DFT results

r²SCAN+U+rVV10 predicts that Mg3Co9Si16O39(CN)F9 (space group P1) has a calculated band gap of 3.43 eV. r2SCAN gives the (11-20) Y<sub>6</sub>MnTe<sub>2</sub> surface (space group P-62m) a γ<sub>surf</sub> of 0.83 J m⁻². r²SCAN+rVV10 gives MgIn<sub>2</sub>SnTe<sub>4</sub> (space group I-42m) a density of 5.74 g/cm³, a ΔE vs. competing phases of 146 meV/atom, an energy of cohesion of 2.95 eV atom⁻¹ and a DOS at E<sub>F</sub> of 0.03 per eV per atom. r2SCAN gives ScNbVMn<sub>3</sub> (space group P6<sub>3</sub>mc) a formation enthalpy of -0.06 eV atom⁻¹.